Computed values

r2SCAN predicts that Cl interstitial in amorphous In-Ga-Zn-O (In:Ga:Zn = 2:3:1) (site where it sits as a chloride ion in charge state -1, Cl bonded to Zn at 2.39 Å and In at 2.92 Å, E_F at the CBM, relative to ½Cl₂) (remark: a learned potential made the glass; not checked against measurements; one site in one model) has a charged-state formation energy (q = -1) of -1.30 eV.

rev-vdW-DF2 predicts that adsorbed CH₃O on Ru(101̄5) (remark: this method missed its lab check) has a formation energy relative to CH₄(g), H₂O(g) and H₂(g) of -0.03 eV.

RPBE//rev-vdW-DF2 gives the C(C)CCHCHCH ring adsorbed on Ir(211) (remark: the same calculation in rev-vdW-DF2 missed its lab check) a formation energy (reference species: CH₄(g), H₂(g)) of 7.70 eV.

HISS predicts that interstitial F in amorphous In-Ga-O with an In/Ga atomic ratio of 2/1 (site where it relaxes to a fluoride ion in the -1 charge state, F coordinated to Ga (1.98 Å) and In (2.25 Å), Fermi level at the CBM, relative to ½F₂) (remark: a learned potential made the glass; not checked against measurements; one site in one model; includes a lasting rearrangement of the glass) has a charged-state formation energy (q = -1) of -2.66 eV.

optB88-vdW//rev-vdW-DF2 predicts that adsorbed Mo(CH₂CHCHCH₂)(CH₂CHCHCH) on Mo(110) (remark: the same calculation in rev-vdW-DF2 missed its lab check) has an energy of formation from Mo(s), CH₄(g) and H₂(g) of 5.42 eV.

HISS gives an O vacancy near the interface of SiO2 on 4H-SiC(1-100) (0.3 Å into the amorphous SiO2 from interface 2, at a site bonded to 2 Si, Fermi level at the VBM of 4H-SiC, against O2 molecules) (remark: one site in one model; not checked against measurements) a ΔH_f (q = +2) of 4.86 eV, a ΔH_f (q = +1) of 5.46 eV and a ΔH_f (q = 0) of 5.85 eV.

RPBE//rev-vdW-DF2 predicts that CH3CH(CH2)O adsorbed on Si/Ti-terminated C54-TiSi2(131) (axes a < b < c) (remark: the same calculation in rev-vdW-DF2 missed its lab check) has a formation energy relative to CH₄(g), H₂O(g) and H₂(g) of 1.94 eV.

r²SCAN+rVV10//rev-vdW-DF2 predicts that Ta(CH₃CH(CH₂)CH₃)(CH₃)₃Cl on Al-terminated Al₃Ta(110) (remark: the same calculation in rev-vdW-DF2 missed its lab check; some starts fell apart, so it may be short-lived) has a ΔE_form (ref. Ta(s), CH₄(g), HCl(g), H₂(g)) of 3.53 eV.

RPBE//rev-vdW-DF2 predicts that ring-C6 adsorbed on Rh(211) (ring-C6: a ring of bare carbon atoms) (remark: the same calculation in rev-vdW-DF2 missed its lab check) has a formation energy (reference species: CH₄(g), H₂(g)) of 12.27 eV.

optB86b-vdW on r²SCAN geometries predicts that a neutral Nb-site vacancy in Nb₄N₃ (I4/mmm, #139) (remark: not checked against measurements) has a formation energy with μ_Nb = E_bulk(Nb) of 2.07 eV.

rev-vdW-DF2 gives CH3CCHC(CH3)O adsorbed on Al/Sc-terminated Al3Sc(111) (remark: this method missed its lab check) a formation energy relative to CH₄(g), H₂O(g) and H₂(g) of 3.40 eV.

rev-vdW-DF2 gives adsorbed CH₃CH₂C(O)CHCHCHCH on Ni(111) (remark: this method missed its lab check) a formation energy relative to CH₄(g), H₂O(g) and H₂(g) of 5.90 eV.

HISS gives As on Ga's site near the interface of Al2O3 on As-terminated In0.5Ga0.5As(001) (2.2 Å into the In0.5Ga0.5As from interface 2, the lower As-terminated (001) face of In0.5Ga0.5As against Al2O3, at a site bonded to 4 As, Fermi level at the VBM of In0.5Ga0.5As, against grey As and α-Ga) (remark: one site in one model; a hybrid's energy for a metal is a doubtful reference; not checked against measurements) a ΔH_f (q = +1) of 1.12 eV and a ΔH_f (q = 0) of 1.58 eV.

HSE06 predicts that the +2 charge state of a peroxide created by self-trapping of holes in a-In-Ga-O (In-to-Ga ratio of 1 to 2) (on atoms within a few Å of an O site at the top of the valence band, originally bonded to Ga at 1.81 Å, Ga at 1.86 Å, Fermi level at the conduction band minimum, against the perfect film) (remark: a learned potential made the glass; not checked against measurements, and a related check on crystals missed; one site in one model) has a charged-state formation energy (q = +2) of 3.70 eV.

HSE06 (relaxed in HSE06) gives F occupying the oxygen site in amorphous 1:1:2 In-Ga-Zn oxide (site-averaged, E_F at the CBM, relative to ½F₂ and ½O₂) (remark: a learned potential made the glass; not checked against measurements) a charged-state formation energy (q = +1) of -0.61 eV.

r²SCAN+rVV10//rev-vdW-DF2 predicts that SiICH2CHCH2 adsorbed on Si-terminated CoSi2(111) (remark: the same calculation in rev-vdW-DF2 missed its lab check) has an energy of formation from CH₄(g), SiH₄(g), HI(g) and H₂(g) of 0.85 eV.

HISS predicts that interstitial O in amorphous In-Ga-Zn oxide (In:Ga:Zn = 1:4:1) (at a site where it rests at charge 0 as a peroxide ion, with O bonded to Ga at 1.91 Å, Zn at 1.94 Å, and O bonded to Ga at 1.86 Å, In at 2.26 Å, Fermi level at the conduction band minimum, against ½O2) (remark: a learned potential made the glass; not checked against measurements, and a related check on crystals missed; one site in one model) has a charged-state formation energy (q = -2) of -2.45 eV.

r2SCAN predicts that substitutional N on the O site in amorphous Ga-Zn-O (Ga:Zn = 1:2) (oxygen position formerly bound to four zinc atoms at 1.96, 1.97, 1.99 and 2.00 Å, Fermi level at the bottom of the conduction band, relative to half a molecule each of N₂ and O₂) (remark: a learned potential made the glass; not checked against measurements, and a related check on crystals missed; a single hole may be bound too weakly; one site in one model) has a charged-state formation energy (q = 0) of 4.61 eV.

DD-PBE0 gives the chlorine-on-oxygen substitutional defect in InGaZnO₄ (amorphous) (oxygen position formerly bound to zinc (1.97 Å) and indium (2.06, 2.20, 2.21 Å), electron chemical potential at the CBM, atomic references ½Cl₂ and ½O₂) (remark: a learned potential made the glass; not checked against measurements; one site in one model) a charged-state formation energy (q = +1) of 2.42 eV and a charged-state formation energy (q = -1) of 2.43 eV.

rev-vdW-DF2 gives Zn(acac) adsorbed on Co(0001) (acac: acetylacetonate) (remark: this method missed its lab check; some starts fell apart, so it may be short-lived) a ΔE_form (ref. Zn(s), CH₄(g), H₂O(g), H₂(g)) of 3.89 eV.

r2SCAN predicts that a Si vacancy near the interface of SiO2 on Si(001) under 1.5% biaxial tension (in Si, 2.1 Å from interface 1, site coordinated by 4 Si, E_F at the Si VBM, chemical potential referenced to Si) (remark: one site in one model; a lower state of another sort isn't counted; not checked against measurements) has a ΔH_f (q = -1) of 2.86 eV.

r2SCAN predicts that hydrogen interstitial near the heterointerface of an amorphous HfO₂ film on amorphous InGa₃Zn₂O₈ (host a-InGa₃Zn₂O₈, depth from interface 2: 0.6 Å, bonded neighbors: 1 O at q = +1, 1 Ga and 1 Hf at q = -1, Fermi level: VBM of a-InGa₃Zn₂O₈, reservoir: H₂ molecules) (remark: one site in one model; not checked against measurements) has a ΔH_f (q = +1) of -2.07 eV, a ΔH_f (q = 0) of 2.23 eV and a ΔH_f (q = -1) of 2.60 eV.

HISS predicts that F occupying the oxygen site in amorphous 5:1:6 In-Ga-Zn oxide (Fermi level at E_c, reference states 1/2 F₂ and 1/2 O₂, first shell of the O site before defect formation: Zn 1.99 Å, In 2.05 Å, Zn 2.12 Å, In 2.31 Å) (remark: a learned potential made the glass; not checked against measurements; one site in one model; includes a lasting rearrangement of the glass) has a charged-state formation energy (q = -1) of 0.95 eV.

r²SCAN+rVV10//rev-vdW-DF2 gives Rh(CH₂CHCH)(CO)₂ adsorbed on the Al/Rh-terminated RhAl(110) surface (remark: the same calculation in rev-vdW-DF2 missed its lab check) a ΔE_form (ref. Rh(s), CH₄(g), H₂O(g), H₂(g)) of 5.94 eV.

RPBE//rev-vdW-DF2 gives CH₃C(C)NCCH adsorbed on the Co/Si-terminated CoSi(100) surface (remark: the same calculation in rev-vdW-DF2 missed its lab check) a formation energy relative to CH₄(g), NH₃(g) and H₂(g) of 8.58 eV.

r²SCAN+rVV10//rev-vdW-DF2 gives OH adsorbed on Si-terminated tetragonal MoSi2(112) (remark: the same calculation in rev-vdW-DF2 missed its lab check) a formation energy (reference species: H₂O(g), H₂(g)) of -1.47 eV.

rev-vdW-DF2 predicts that Ta(HBr)NBr₄ adsorbed on the N termination of epsilon-TaN(101̄1) (remark: this method missed its lab check) has a ΔE_form (ref. Ta(s), HBr(g), NH₃(g), H₂(g)) of -7.51 eV.

r²SCAN+rVV10//rev-vdW-DF2 gives adsorbed TaBr on Si-terminated TaSi₂(101̄2) (remark: the same calculation in rev-vdW-DF2 missed its lab check) an energy of formation from Ta(s), HBr(g) and H₂(g) of -1.97 eV.

r²SCAN+rVV10//rev-vdW-DF2 predicts that adsorbed SiC on Al-terminated Al₃Ti(110) (remark: the same calculation in rev-vdW-DF2 missed its lab check) has a formation energy relative to CH₄(g), SiH₄(g) and H₂(g) of 1.44 eV.

rev-vdW-DF2 predicts that CH3N adsorbed on W(110) (remark: this method missed its lab check) has a formation energy relative to CH₄(g), NH₃(g) and H₂(g) of -0.83 eV.

r2SCAN predicts that interstitial Cl in amorphous In-Zn-O with an In/Zn atomic ratio of 2/1 (site where it sits as a chloride ion in charge state -1, Cl bonded to Zn at 2.21 Å and In at 2.80 Å, E_F at the CBM, relative to ½Cl₂) (remark: a learned potential made the glass; not checked against measurements; one site in one model; includes a lasting rearrangement of the glass) has a charged-state formation energy (q = -1) of -0.50 eV.

HSE06 predicts that an interstitial N₂ molecule in amorphous In-Ga-Zn oxide (In:Ga:Zn = 10:1:1) (at a site beside a void where it rests at charge 0 as an N2 molecule, with N bonded to Zn at 2.47 Å, and N bonded to In at 2.63 Å, Fermi level at the conduction band minimum, against N2 gas) (remark: a learned potential made the glass; not checked against measurements; without dispersion; one site in one model) has a charged-state formation energy (q = 0) of 1.21 eV.